r2SCAN meta-GGA predicts that a Si dangling bond (backed by three N) after H addition, near the Si3N4/GaN(1-100) interface (4.5 Å into the a-Si3N4 from interface 1) (remark: one site in one model; this method missed its lab check) has a length of the Si-H bond, charge 0 of 1.455 angstrom, a harmonic wavenumber of the Si-H stretching vibration for charge state 0 of 2404 1/cm, an anharmonic Si-H stretch wavenumber, charge state 0 of 2345 1/cm, a harmonic ω(Si-D) at charge state 0 of 1729 1/cm and an anharmonic Si-D stretch wavenumber at charge state 0 of 1699 1/cm.